DFT results

Cu2BeSiTe4 (No. 7)
functional: DD-RSH-CAM with spin-orbit coupling
calculated E_g^dir − E_g (DD-RSH-CAM): 0.35 eV

Co6GaAlB6 (No. 63)
functional: r2SCAN
crystallographic density D_x: 6.77 g/cm3
formation energy ΔE_cp relative to the most competing phases: 66 meV atom⁻¹
crystal binding energy relative to isolated atoms: 5.36 eV per atom
N(E_F): 0.28 per eV per atom

Ba4Sn3O10 (No. 15)
functional: r2SCAN
net magnetization: 0.00 Bohr magnetons per atom

Sc2TaAgC2 (No. 194)
functional: r2SCAN
incompressibility: 130 GPa